Computed values

ωB97X-D3(BJ) gives the gas-phase formation of Ta(CH3)4Br and Al(CH3)2Br from Ta(CH3)3Br2 and Al(CH3)3 via ligand exchange a 298 K reaction entropy at 1 bar of 19.8 J/(mol K) and a ZPE contribution to the enthalpy of reaction of -0.7 kJ/mol. DFT-HSE06 gives oxygen on the nitrogen site next to oxygen on the nitrogen site (ON–ON) in h-BN in P6_3/mmc (at the measured lattice, charge -1, spin 1/2, about C1 symmetry, nucleus: B with 1 O at 1.41 Å, 1 N at 1.58 Å and 1 B at 1.63 Å, with the most spin) a local spin population from Voronoi analysis of 0.298 electrons, a s-orbital spin population in the atom's PAW sphere of 0.010 electrons and a site-projected net spin of p character (PAW sphere) of 0.146 electrons. HSE06-D3(BJ)//r²SCAN+rVV10 predicts that the reaction Ta(NMe2)5 → Ta(NMe2)4* + NMe2* (dissociative adsorption) on fully dehydroxylated α-quartz SiO2(0001) surface terminated by siloxane bridges (1.44 nm² supercell) (remark: r2SCAN+rVV10 missed its lab check on barriers; another bond may react more easily; may be largely strain) has an Ea,rev of 0.17 eV. DFT-r2SCAN gives an Co atom inserted into amorphous Si4O5N2 (q = +3 e, Fermi level in mid-gap, arithmetic mean over the global-minimum sites of the cells) (remark: not checked against measurements; a learned potential made the glass; charge or spin leaves the guest in some cells) a solution energy relative to bulk Co of 6.97 eV and a dissolution energy with respect to a free Co atom of 2.34 eV. PBE0-D3(BJ)/SMD//B3LYP-D4 predicts that acetic-acid-assisted hydrolysis of the Si-O bond in SiF3-OSi(OH)3, a cluster model of SiO2, in aqueous solution (3 additional explicit H₂O, etchant at 1 mol L⁻¹, associative reaction path) (remark: this method missed its lab check; a lower path may exist) has an overall free-energy barrier ΔG‡ (25 °C, largest climb from the reactants or any earlier minimum) of 37.3 kJ/mol and a decadic logarithm of the Eyring–Polanyi rate per bond in s⁻¹ at 25 °C with etchant at 1 mol dm⁻³ of 6.3. r²SCAN+rVV10 predicts that Mg/W co-substituted wurtzite GaN with cation-site fractions of 12.5% Mg and 4.17% W (fully relaxed, one Ga40Mg6W2N48 SQS, uniform switching through the layered hexagonal (P6_3/mmc) structure) (remark: this method missed its lab check; real films switch at far lower fields) has a forward intrinsic coercive field (maximum-slope estimate from the switching path) of 30.8 MV/cm and an intrinsic coercive field from the maximum slope of the switching path, backward of 31.1 MV/cm. DFT-r2SCAN predicts that an O atom (bonded to 1 Ga and 3 Zn; 3.52 Å from the defect) at an O vacancy (charge +2; the missing O was bonded to 4 Zn; nearest metals Zn at 1.6 Å, Zn at 1.9 Å, Zn at 2.2 Å, Zn at 2.5 Å and Zn at 3.1 Å) in amorphous Ga-Zn-O with Ga:Zn = 1:5 (remark: such values missed their lab check; a learned potential made the glass; includes a lasting rearrangement of the glass) has an oxygen-17 quadrupolar coupling C_Q of -2.40 MHz and a quadrupolar asymmetry of 0.08. RPBE//rev-vdW-DF2 predicts that an adlayer of dmap on Al/Cu-terminated θ-CuAl2(101) (1.88 nm² cell, dmap: 1-dimethylamino-2-propoxide) (remark: not checked against measurements; the surface itself rearranges; a forced packing, past saturation) has an adlayer energy of formation normalised per adsorbate, 4.8 adsorbates per nm², reference gases CH4, H2O, NH3 and H2 of 6.34 eV. r²SCAN+rVV10 predicts that the band of the antisymmetric deformation of CH3 bonded to Mo and Si (mixed with the umbrella of CH3 bonded to N; the higher in wavenumber of 2 such; 2 modes per cell) at the reacting site after the step SiMe3(NMe2) → SiMe3* + NMe2* on bare Mo(110) surface (cell area 1.1 nm²) (remark: such values missed their lab check in r2SCAN+rVV10; the product may have lower forms) has a harmonic wavenumber of the lowest mode in the band of 1451 cm⁻¹ and a maximum harmonic wavenumber among the band's modes of 1457 cm⁻¹. DFT-PBEsol gives the band of the Al-N stretch of NH2 bonded to Al (one mode per cell) at the reacting site after the step N-H* + Hf(NEtMe)4 → N-Hf(NEtMe)3* + HNEtMe on AlN(10-10), with one NH2 on each top Al and one H on each top N (0.9 nm² cell) (remark: not checked against measurements; the product may have lower forms) an out-of-plane IR intensity per cell of 10 km/mol. transition-state theory on r²SCAN+rVV10 predicts that the reaction Ga-O + H2S → Ga-SH + H-O of one molecule with one Ga-O bond in amorphous Ga2O3 (at one 2.01 Å bond picked as typical, with the attacked Ga bonded to 6 O, and the leaving O to 3 Ga at angles of 107° and 131° to the bond) (remark: not checked against measurements; a learned potential made the glass; other bonds change too; the search is unsure in glasses with a metal; no tunnelling or back reaction) has a log₁₀ k (k in s⁻¹, from the reactant complex, 400 °C) of 11.2, a log₁₀ of the pseudo-first-order rate constant per bond in s⁻¹, in equilibrium with gas at 1 bar and 400 °C of -16.2, a log₁₀ k (k in s⁻¹, from the reactant complex, 900 °C) of 12.0 and a log₁₀ of the pseudo-first-order rate constant per bond in s⁻¹, in equilibrium with gas at 1 bar and 900 °C of -7.3. HISS gives interstitial O near the interface of amorphous ZrO2 on amorphous Al2O3 (5.3 Å into the amorphous ZrO2 from interface 1, bonded to 3 Zr at charge +2, bonded to 3 Zr at charge -2) (remark: one site in one model; a metastable level in HSE06; the defect moves or rebonds away from this site; not converged with the cell's size; its depth differs with its charge; the same calculation in HSE06 missed its lab check) a +2/+1 trap level above the valence band edge of amorphous ZrO2 of 1.29 eV. ωB97M-V//r²SCAN+rVV10 gives the reaction Al(CF3COO)* + F* + CF3COOH(g) → Al(CF3COO)2* + HF(g) at a top Al atom (originally bonded to 3 F and 3 O) on fluorinated α-Al2O3(0001) with 10.2×10¹⁴ F/cm² (surface: rebuilt, cell area: 1.37 nm²) (remark: not checked against measurements; the surface has many rebuilt forms, and lower ones may exist) a ΔE_uptake of the ligand of -0.32 eV. RPBE predicts that diffusion of the interstitial B in bulk C54 TiSi2 (remark: the same calculation in r2SCAN missed its lab check) has an energy barrier for migration of 1.60 eV. LAK on r²SCAN geometries predicts that an O atom (bonded to 2 In and 2 Ga; 3.90 Å from the defect) at an O vacancy holding one H (charge +1; as H on metal; the missing O was bonded to 3 In; nearest metals In at 2.0 Å, In at 2.1 Å, In at 2.3 Å, Zn at 2.8 Å and Ga at 3.3 Å) in amorphous mixed oxide of indium, gallium and zinc in the atomic proportions 3:1:1 (remark: such values missed their lab check; a learned potential made the glass; includes a lasting rearrangement of the glass) has an oxygen-17 quadrupolar coupling C_Q of -3.38 MHz. r²SCAN+rVV10 predicts that the band of the symmetric N-H stretch of weakly hydrogen-bonded NH2 bonded to Si (one mode per cell) at the reacting site before the step N-H* + HfCl4 → N-HfCl3* + HCl on a-Si3N4 surface model with NH2 and NH terminations (areal densities of 4.3 and 4.3 nm⁻², respectively) (cell area 1.2 nm²) (remark: such values missed their lab check in r2SCAN+rVV10; one small patch, and a learned potential made the glass; rough for a hydrogen-bonded group) has an anharmonic wavenumber ν̃_anh (Morse approximation) of 3282 cm⁻¹.